First-principles data

r²SCAN predicts that a Zn atom (neighbours O at 1.92, 1.93 and 1.97 Å; nearest metal Zn at 2.61 Å; 1.98 Å from the defect) at an O vacancy (charge +1; the missing O was bonded to 1 In, 1 Ga and 2 Zn; nearest metals Zn at 1.7 Å, Zn at 2.0 Å, In at 2.3 Å, Ga at 2.9 Å and Ga at 3.7 Å) in amorphous In-Ga-Zn oxide (In:Ga:Zn = 1:1:2) (remark: not checked against measurements; a learned potential made the glass; the isotropic part lacks core polarization; this form is never the stable one in HSE06) has an isotropic ⁶⁷Zn hyperfine coupling of 130 MHz, a principal ⁶⁷Zn hyperfine value (smallest in size) of 120 MHz, a principal ⁶⁷Zn hyperfine value (middle in size) of 123 MHz and a principal ⁶⁷Zn hyperfine value (largest in size) of 148 MHz. r²SCAN predicts that a Ga dangling bond (backed by three N) near the interface of SiO2 on the polar faces of GaN (0.7 Å into the GaN from interface 1, the Ga face, (0001), of GaN against SiO2, total charge 0, reaction: Ga-H + H2O → Ga-OH + H2) (remark: one path at one site in one model; an end point may not be fully relaxed; not checked against measurements) has an energy of the initial state relative to the neutral passivated site alone and H2O in the gas of -1.80 eV. LAK on r2SCAN geometries gives a Zn atom (with a share of the trapped electrons; neighbours O at 1.92 and 1.94 Å; nearest metal Zn at 2.39 Å; 1.74 Å from the defect) at an O vacancy holding one H (charge -1; as H on metal; the missing O was bonded to 1 In and 3 Zn; nearest metals Zn at 1.5 Å, Zn at 1.7 Å, Zn at 1.8 Å, Zn at 2.6 Å and Zn at 2.9 Å) in amorphous ternary oxide containing indium and zinc in a mole ratio of 1 to 3 (remark: such values missed their lab check; a learned potential made the glass; metals trap two of the electrons, and in HSE06 such forms are almost never as stable as charge +1) a quadrupole coupling C_Q of ⁶⁷Zn of 45.0 MHz and a field-gradient asymmetry η of 0.26. RPBE//rev-vdW-DF2 predicts that the reaction MoH2Cp2* → MoHCp2* + H* on Si-terminated Mo3Si(110) has an energy of the transition state relative to the gas-phase reactant of 0.48 eV. PBE0-D3(BJ) predicts that gaseous HfF2 has a dipole moment of 1.09 D, a HOMO energy of -5.82 eV, a computed HOMO-LUMO gap of 3.48 eV, a zero-point energy of 8.6 kJ/mol, a standard entropy at 298 K of 287 J/(mol K) and a harmonic wavenumber of the strongest infrared band of 661 cm-1. PBE0-D3(BJ)//ωB97X-D3(BJ) gives the gas-phase reaction RuO4 + Si(OH)(CH3)(OSiH3)2 → RuO3(OSi(CH3)(OSiH3)2)(OH) (second reactant: a molecular model of a silanol beside a methyl; surface modeled: a low-k organosilicate) (remark: not checked against measurements) an activation enthalpy at 298 K (from separated reactants, singlet path) of 108.9 kJ/mol. r2SCAN with semicore states predicts that an In atom (bonded to 6 O at 2.13 to 2.35 Å) in amorphous In-Ga-Zn oxide (In:Ga:Zn = 2:2:1) (defect-free, quenched sample 1) (remark: such values missed their lab check, which had only other elements; a learned potential made the glass) has a quadrupole coupling C_Q of ¹¹⁵In of 232 MHz. PBEsol on r2SCAN+rVV10 geometries gives a polar o-phase (Pca21) Hf$_{0.5}$Zr$_{0.5}$O$_{2}$ (101) film with 8 layers of metal ions and vacuum on both sides (clean slab, biaxial strain of +1.5%, polar axis along c, alternating Hf/Zr layers) (remark: not checked against measurements) an energy of the equally strained crystal that it was cut from relative to the bulk monoclinic (P21/c) phase without strain of 74.0 meV per cation. ωB97M-V without VV10//ωB97X-D3(BJ) gives gaseous IrF3Cl (name: chlorotrifluoroiridium) (remark: not checked against measurements) a mean static electronic polarizability of 8.68 Å³. r2SCAN on r2SCAN+rVV10 geometries predicts that an N atom (bonded to 2 C and In, and to In of the surface) of intact adsorbed In(NMe2)3 on bare amorphous InGaZnO4 (coverage 0.86 per nm²) (remark: one small patch, and a learned potential made the glass) has a Bader charge of N (ground state) of -1.20 e, a Bader charge of N (with the core hole, counting its charge) of -1.18 e and an adsorbate's gain of Bader electrons with the core hole (which overstates the charge transfer) of 0.28. HSE06 gives a vacancy–H defect pair (V$_\text{Si}$–H$_\text{i}$) in diamond cubic elemental silicon in Fd$\bar{3}$m (charge 0, spin 1/2, about Cs symmetry, nucleus: Si with 4 Si at 2.35 to 2.36 Å, 3.81 Å from the atom with the most spin, mean of 2 alike) (remark: the isotropic part lacks core polarization) a principal ²⁹Si hyperfine value (smallest in size) of -24.0 MHz, a principal ²⁹Si hyperfine value (middle in size) of -25.0 MHz and a principal ²⁹Si hyperfine value (largest in size) of -39.0 MHz. scalar-relativistic Hartree-Fock predicts that a pair of neutral Cr and Tl atoms in vacuum (lowest unrestricted SCF solution located) (remark: unlike r2SCAN's) has a net number of unpaired spins (0.6 Å apart) of 3, a net number of unpaired spins (0.7 Å apart) of 3, a net number of unpaired spins (0.8 Å apart) of 3, a net number of unpaired spins (0.9 Å apart) of 3, a net number of unpaired spins (1 Å apart) of 3 and a net number of unpaired spins (1.2 Å apart) of 7. r²SCAN gives wurtzite Al0.67Sc0.33N with Mg on 12.5% of the cation sites and compensating vacancies on 4.17% of the N sites (stress-free, one quasi-random Al26Sc16Mg6N46 cell, uniform polarization reversal through the layered hexagonal structure) (remark: the same calculation in r2SCAN+rVV10 missed its lab check; probably an upper bound; real films switch at far lower fields) an intrinsic coercive field from the path's steepest slope (forward) of 8.4 MV/cm and an intrinsic coercive field from the path's steepest slope (backward) of 4.9 MV/cm. r2SCAN+rVV10//rev-vdW-DF2 predicts that splitting of chemisorbed HCO into adsorbed CO and a hydrogen adatom on Al-terminated Al$_{3}$Ti(110) (remark: not checked against measurements) has a reaction energy (each species adsorbed separately) of 0.05 eV. BEEF-vdW on rescaled rev-vdW-DF2 geometries gives Sc_Si in TiSi$_{2}$(111) (C54 phase, Si termination, depth 4.4 Å) (axes chosen so that a < b < c) (remark: the same calculation in rev-vdW-DF2 missed its lab check on pure metals; the clean surface is partly reconstructed) a substitution energy (Sc taken from solid Sc, Si returned to solid Si) of 1.00 eV. ωB97M-V//ωB97X-D3(BJ) predicts that the gas-phase dissociative electron attachment e⁻ + Ta(CH2Ph)Cl4 → TaCl4 + CH2Ph⁻ (remark: not checked against measurements) has a thermochemical threshold energy at 0 K of 1.11 eV. r2SCAN on r2SCAN+rVV10 geometries gives a Cl atom (bonded to Ga of the surface) of the adsorbed product of the step MoO2Cl2 → MoO2Cl* + Cl* on bare (10$\bar{1}$0) face of GaN (coverage 1.01 × 10¹⁴ cm⁻²) (remark: the product may have lower forms) a Bader charge of Cl (ground state) of -0.59 e, a Bader charge of Cl (with the core hole, counting its charge) of 0.10 e and an adsorbate's gain of Bader electrons with the core hole (which overstates the charge transfer) of 0.26. transition-state theory on optB88-vdW//r2SCAN+rVV10 predicts that the reaction Hf(NMe2)4 → C8H23HfN4* + H* (by C-H scission; Hf(NMe2)4 = tetrakis(dimethylamido)hafnium) at a full inhibitor layer of butanoic acid (bound by nPrCOOH → C4H7O* + O* + ½ H2; 4.0 per nm²) on W (110), bare (supercell area 1.48 nm², p$_{gas}$ = 10 Pa) (remark: not checked against measurements; a product has no bond to the surface, and might desorb; an unconfirmed saddle; assumes that the H is carried off; with estimated vibrations) has a log10 of the net rate per site in s⁻¹, ignoring competing reactions (150 °C) of -1.5, a log10 of the net rate per site in s⁻¹, ignoring competing reactions (250 °C) of -2.5 and a log10 of the net rate per site in s⁻¹, ignoring competing reactions (350 °C) of -3.2. PBEsol ΔSCF on r2SCAN+rVV10 geometries predicts that a Mo atom (in ClMoO2; bonded to 2 O and Cl, and to O of the surface) of the adsorbed product of the step O-SiMe3* + MoO2Cl2 → O-MoO2Cl* + SiMe3Cl (earlier: SiMe3(NMe2) binds at O-H and loses NMe2 as HNMe2) on α-cristobalite SiO2(101) with 4.9 single silanols per nm² (coverage 0.61 per nm²) (remark: its lab check passed, but had no case like this; its calibration, in a metal, may not carry over; the product may have lower forms; less sure, as electrons probably drifted into a level that the hole pulls down; functionals disagree widely; less sure for a transition metal in a compound) has a core-level Mo 3d5/2 binding energy (from the vacuum level of the adsorbate-free surface, calibrated to one measured line) of 238.35 eV. rev-vdW-DF2 predicts that the reaction CCHCHCHC(C)O* → CCHCHCC(C)O* + H* on Ir(211) (remark: this method missed its lab check) has an activation barrier from the adsorbed reactant of 0.82 eV. LAK on r2SCAN geometries gives an O atom (bonded to 3 Zn; 2.93 Å from the defect) at an O vacancy (charge 0; the missing O was bonded to 4 Zn; nearest metals Zn at 1.6 Å, Zn at 1.7 Å, Zn at 1.8 Å, Zn at 1.9 Å and Zn at 2.7 Å) in a-In–Ga–Zn–O with cation ratio In:Ga:Zn = 1:3:6 (remark: such values missed their lab check; a learned potential made the glass; the sign means little, as η is near 1) a quadrupole coupling C_Q of ¹⁷O of 3.98 MHz. PBE0-D3(BJ) on r2SCAN+rVV10 geometries predicts that the reaction Zn-O + H2O → Zn-OH + H-O of one molecule with one Zn-O bond in Zn$_{2}$SiO$_{4}$ with an amorphous structure (for one 1.93 Å bond chosen for a low-energy transition state, attacked Zn bonded to 4 O, leaving O bonded to 1 Si and 2 Zn at 107° and 117° to that bond) (remark: a learned potential made the glass) has a computed gap of the cell at Γ (before the molecule comes) of 4.85 eV and a computed gap of the cell at Γ (with the molecule beside it, before it reacts) of 4.88 eV. HSE06 gives RuLuGe in Pnma (r2SCAN cell and atomic positions, with c > a > b) a ballistic conductance per area (across the (111) plane) of 0.555 ×10¹⁵ S/m². non-spin-polarized r2SCAN+rVV10//rev-vdW-DF2 in VASP gives CH$_{2}$CHCHCH$_{2}$O* → CH$_{2}$CHCHCHO* + H* on Rh(111) (remark: the same calculation in rev-vdW-DF2 missed its lab check; these minima needn't be the lowest) a forward barrier from the local minimum just before the transition state of 0.137 eV and a reverse barrier from the local minimum just after the transition state of 0.847 eV.